GaAlIn₂As₄ (gallium aluminum indium arsenide) in P2/m, no. 10
functional: r2SCAN meta-GGA
remark: doubtful: the cell and its end members may not have kept one structure
ΔH_mix relative to GaAl₃As₄ (P2/m) and GaIn₃As₄ (P2/m): 27.25 meV atom⁻¹